Simulation summary

r2SCAN meta-GGA gives Mg2OSe (Pmmn, #59) (calculated at 600 K) a median v_g (heat carriers, lowest-κ direction) of 2.6 km/s and a median τ of heat-carrying phonons along the direction of lowest κ of 4.8 ps. r²SCAN+rVV10 gives NiGeSe3 (C2/m, #12) (calculated at 600 K) a median v_g (heat carriers, lowest-κ direction) of 0.87 km/s and a median τ of heat-carrying phonons along the direction of lowest κ of 12 ps.